Computed values

Q: What does DFT (LDA) give for RuCu2Al2 (space group P3m1)?
A: The electronic DOS in a window of about ±0.2 eV centered on the Fermi energy is 0.436 states/eV per atom.

Task: estimate the DFT (LDA) result for SSeSn2Te2 (space group R3m).
Answer: electronic DOS in a window of about ±0.2 eV centered on the Fermi energy 0.703 states/eV per atom